Simulation summary

According to r²SCAN+rVV10//rev-vdW-DF2, CH<sub>3</sub>OH* → CH<sub>3</sub>* + OH* on PF<sub>3</sub>-precovered Ir(111) (2.9 PF<sub>3</sub>/nm²) (simulation cell of 1.03 nm² in the surface plane) (remark: the same calculation in rev-vdW-DF2 missed its lab check on clean surfaces' barriers) has an energy barrier for the surface reaction from the adsorbed initial state of 2.09 eV, a reverse barrier height, E<sub>b</sub>,rev, from products at infinite separation on the surface of 2.19 eV, an E<sub>TS</sub> relative to the gas-phase reactant of 1.16 eV and a difference in gas-referenced transition-state energy between the covered and clean surfaces (covered − clean) of -0.25 eV.

According to r²SCAN+rVV10//rev-vdW-DF2, SiH<sub>3</sub>CH<sub>3</sub>* dissociation to SiH<sub>2</sub>CH<sub>3</sub>* + H* on the (111) face of Si-terminated CoSi<sub>2</sub> carrying 1.8 PF<sub>3</sub> per nm² (simulation cell of 1.12 nm² in the surface plane) (remark: the same calculation in rev-vdW-DF2 missed its lab check on clean surfaces' barriers) has an energy barrier for the surface reaction from the adsorbed initial state of 0.33 eV, a reverse barrier height, E<sub>b</sub>,rev, from products at infinite separation on the surface of 1.58 eV and a difference in gas-referenced transition-state energy between the covered and clean surfaces (covered − clean) of 0.05 eV.